WC run on AgGeSiP3 [Cm], (010) surface, 3.8 Å film finished: electron affinity = 4.36 eV
PET-OMAD-S+D3(BJ) (machine-learned potential) run on monoclinic Ga2S2Te (010) surface [Cc], 10.4 Å film finished: surface energy = 0.79 J/m2
HISS+SOC run on monoclinic BiSc2S [C2/m] finished: density of states within about 0.4 eV of the Fermi level = 0.379 states/eV per atom
HSE06 run on MoAs [P-6m2], (11-20) surface, 5.0 Å film finished: work function = 4.70 eV